La3Co2Sn4 intermetallic (#12) by r2SCAN => electrons per atom (filled shells, Sn 5s) 1.4, band centre from the Fermi level (filled shells, Sn 5s) -7.48 eV, electrons per atom (filled shells, Sn 5p) 2.9, band centre from the Fermi level (filled shells, Sn 5p) -2.32 eV
lithium silver manganese chloride (LiAgMnCl6) (#163) by r2SCAN+U => quadrupole coupling size (Cl) 38.4 MHz, highest NQR line (Cl) 19.8 MHz